Simulation summary

wurtzite ZnO [P6₃mc, hexagonal], Va_O–F_O center, charge state +1, Cs symmetry; r2SCAN; mean distance from F to 3 Zn neighbours (for the defect's F): 2.142 Å; net spin moment: 0 μB